DFT results

r2SCAN+rVV10 gives tetragonal BeAl2Se4 [P-42m, no. 111] a formation energy per atom of -0.98 eV per atom.

r2SCAN+U predicts that rhombohedral FeAu2RhO4 [R-3m, no. 166] has a formation energy per atom of -0.91 eV per atom.

r²SCAN gives rhombohedral Li2PdAg2 [R-3m, no. 166] a formation energy per atom of -0.22 eV per atom.

r2SCAN+rVV10 predicts that trigonal ScTe2 [P-3m1, no. 164] has a formation energy per atom of -1.04 eV per atom.

r²SCAN predicts that trigonal LiYZnAs2 [P3m1, no. 156] has a formation energy per atom of -1.07 eV per atom.

r²SCAN predicts that monoclinic NaBiS2 [C2/c, no. 15] has a formation energy per atom of -0.86 eV per atom.

HSE06+D3 predicts that (SF3)(BF4) [Pnma] has a formation energy per atom of -2.27 eV per atom. Experimentally, (SF3)(BF4) (phase not stated) has a formation enthalpy of -2025 kJ/mol, or -2.332 eV/atom (298 K).

r²SCAN predicts that trigonal Dy2O3 [P-3m1, no. 164] has a formation energy per atom of -3.87 eV per atom. When Dy2O3 (Ia-3) is measured, the formation enthalpy is -445.2 kcal/mol (298 K).

r²SCAN predicts that tetragonal SrCa2PbSe4 [P4/mmm, no. 123] has a formation energy per atom of -1.91 eV per atom.

r²SCAN predicts that tetragonal Zn2SnS4 [I-4, no. 82] has a formation energy per atom of -0.73 eV per atom.

r²SCAN gives rhombohedral Ti2NbCN2 [R3m, no. 160] a formation energy per atom of -1.47 eV per atom.

r2SCAN+D4 predicts that rhombohedral Pt2Te3 [R-3m, no. 166] has a formation energy per atom of -0.42 eV per atom.

r²SCAN predicts that tetragonal Y5ZnSe4 [I4/m, no. 87] has a formation energy per atom of -1.73 eV per atom.

r²SCAN predicts that orthorhombic Ho2Ir [Pnma, no. 62] has a formation energy per atom of -0.84 eV per atom.

r2SCAN+rVV10 predicts that orthorhombic Li2PbSe3 [Cmc2_1, no. 36] has a formation energy per atom of -0.79 eV per atom.

r²SCAN gives pyrite-type FeF2 a formation energy per atom of -2.34 eV per atom. In the lab, FeF2 (P42/mnm) shows a formation enthalpy of -711.3 kJ/mol (298 K).

r2SCAN+rVV10 predicts that LiIn2S4 [Fd-3m] has a formation energy per atom of -0.78 eV per atom.

r2SCANh gives monoclinic Li3Ta3OS2F12 [Cc, no. 9] a formation energy per atom of -3.09 eV per atom.

r2SCANh gives orthorhombic AuGaS2 [Ibam, no. 72] a formation energy per atom of -0.59 eV per atom.

r2SCAN+rVV10 predicts that cubic AuGe4P3 [P-43m, no. 215] has a formation energy per atom of 0.14 eV per atom.

r²SCAN gives orthorhombic SrGaAsTe [Cmc2_1, no. 36] a formation energy per atom of -0.92 eV per atom.

r2SCAN+U gives rhombohedral AgCoO2 [R-3m, no. 166] a formation energy per atom of -0.82 eV per atom.

r²SCAN predicts that rhombohedral Li2Rh [R32, no. 155] has a formation energy per atom of -0.14 eV per atom.

r²SCAN predicts that orthorhombic ScAlO3 [Pbca, no. 61] has a formation energy per atom of -3.55 eV per atom.